Calculated properties

BaCuInS3 (space group Cmcm) by r2SCAN → ΔH_f -1.21 eV per atom
Rb₂In₃Re₅O₂₀ (space group C2/c) by r2SCAN → ΔH_f -1.77 eV per atom
Ca₂HoTaO₆ (space group P2₁/c) by HSE06 → ΔH_f -3.30 eV per atom
Ca₄TiN₄ (space group P1̄) by r2SCAN → ΔH_f -1.35 eV per atom
CsNiCuAs₂ (space group P4/nmm) by r2SCAN → ΔH_f -0.33 eV per atom
YZr₅N₈ (space group Pmn2₁) by r2SCAN → ΔH_f -1.68 eV per atom
Li₄ScHf₂N₅ (space group P2₁/m) by r2SCAN → ΔH_f -1.49 eV per atom
Tc5Ge2As5 (space group P-4n2) by r²SCAN+rVV10 → ΔH_f -0.27 eV per atom
NiIrSn (space group P6₃/mmc) by r2SCAN → ΔH_f -0.08 eV per atom
InHf₄S₈ (space group F4̄3m) by r2SCAN → ΔH_f -1.56 eV per atom
NaMo₃Si₆N₁₂ (space group P6̄2m) by r²SCAN+rVV10 → ΔH_f -1.08 eV per atom
YHO (space group Pnma) by r2SCAN → ΔH_f -2.50 eV per atom
Lu₇MgW₄O₂₄ (space group P1) by r²SCAN+U → ΔH_f -3.14 eV per atom
NaBaAgSiO₄ (space group P2₁2₁2₁) by r2SCAN → ΔH_f -2.34 eV per atom
Sc2MoGaC2 (space group P63/mmc) by r2SCAN → ΔH_f -0.56 eV per atom
Ta₈W (space group I4/mmm) by r²SCAN+rVV10 → ΔH_f -0.02 eV per atom
NaBC (space group P6₃/mmc) by r2SCAN → ΔH_f -0.12 eV per atom
GaTa4Se9 (space group P3m1) by r²SCAN+D4 → ΔH_f -0.72 eV per atom
GeMoS₂Cl₄ (space group P312) by r²SCAN+rVV10 → ΔH_f -1.07 eV per atom
FeSi₁₅H₁₄ (space group P1) by r2SCAN → ΔH_f 0.09 eV per atom
chalcopyrite In₀.₅Al₀.₅As by r2SCAN → ΔH_f -0.51 eV per atom
V2MnCo2Si (space group I41/amd) by r2SCAN → ΔH_f -0.29 eV per atom
Cs₇AsTe₂ (space group P2/m) by r²SCAN+rVV10 → ΔH_f -0.92 eV per atom
BaSn₂Bi (space group R3̄m) by r²SCAN+rVV10 → ΔH_f -0.56 eV per atom